Computed values

When GaB$_5$As$_6$ (Pmm2, orthorhombic) is calculated with vdW-DF-cx, the calculated widest gap near the Fermi level is 0.564 eV and the calculated gap between filled and empty levels is 0.564 eV.
We ran HSE on PbSn$_2$SeTe$_2$ (P3m1, trigonal) and found that its calculated widest gap near the Fermi level is 0.313 eV and its calculated gap between filled and empty levels is 0.313 eV.
When MoNbS$_2$Se$_2$ (P3m1, trigonal) (under -0.8% of biaxial strain in the (0001) plane) is calculated with GGA-PBE, the density of states within about 0.4 eV of the Fermi level is 0.389 states/eV per atom.
We ran r²SCAN+D3(BJ) on the wurtzite InSb (11$\bar{2}$0) surface (9.2 Å film) (remark: doubtful: it includes the strain energy of another functional's geometry) and found that its surface energy is 0.49 J/m2.
We ran GGA-PBE on NbTaTl$_6$Se$_8$ (P$\bar{4}$3m, cubic) and found that its volume is 32.7 Å³/atom.
When Pt$_2$GeSi (Pmc2$_1$, orthorhombic) is calculated with LAK, the density of states within about 0.4 eV of the Fermi level is 0.220 states/eV per atom.
When the PtCs$_2$C$_2$ (11$\bar{2}$0) surface (P$\bar{3}$m1, trigonal) (8.4 Å film) is calculated with GGA-PBEsol, the electron affinity is 1.56 eV.
When neutral interstitial O (O$_{i}$) in SnTlCsF$_6$ (P3m1, trigonal) (27-atom cell) is calculated with HSE06@PBE (remark: doubtful), the calculated widest gap near the Fermi level is 3.171 eV.
When Pb substituting for Ga in A15 Nb3Ga (Pm-3n) (1 in 8) is calculated with GGA-PBEsol, the density of states within about 0.4 eV of the Fermi level is 1.223 states/eV per atom.
We ran GGA-PBE on the SnPbSTe (100) surface (Pmmn, orthorhombic) (6.5 Å film) and found that its work function is 4.00 eV.
We ran PBE0@PBE on the β-Ge$_3$N$_4$ (0001) surface (P6$_3$/m, hexagonal) (6.2 Å film) and found that its calculated smallest direct gap is 2.843 eV.
When MoWMg$_2$O$_8$ (C2, monoclinic) is calculated with GGA-PBE (remark: doubtful), the hole mass (harmonic mean over directions) is 1.440 m_e.